DFT results

## LiGaSSe [P3m1, no. 156], -1% (0001) biaxial strain
PBE+D3(BJ) results
average DOS within approximately ±0.2 eV of the Fermi level: 0.201 states/eV per atom
ΔE vs. the undeformed cell: 1.214 meV atom⁻¹
half-trace of the in-plane stress tensor (compression negative): -0.757 GPa

## ScAuAl [F-43m, no. 216]
r2SCAN results
average DOS within approximately ±0.2 eV of the Fermi level: 1.144 states/eV per atom
Fermi-surface average of vF: 2.524 10⁵ m/s

## SnGe6C [P3m1, no. 156], uniaxially strained by +3% along [0001], zero transverse strain
rev-vdW-DF2 results
average DOS within approximately ±0.2 eV of the Fermi level: 0.069 states/eV per atom

## ReO2 [P42/mnm]
vdW-DF results
average DOS within approximately ±0.2 eV of the Fermi level: 0.659 states/eV per atom